{"compound": "rutile TiO2", "system": "(001) film clamped to the lattice of RhO2, space group P42/mnm, the ideal rutile cell's axes a ≤ b, single domain at 0 K and fixed strain", "method": "PBEsol", "remark": "the same calculation in r2SCAN+rVV10 missed its lab check; undoped rutile TiO2 comes out much too soft", "directionally averaged static relative permittivity εr": 266, "static k value in the film thickness direction": 391, "static dielectric constant along a": 204, "εb(0)": 204, "static permittivity parallel to the c axis": 391}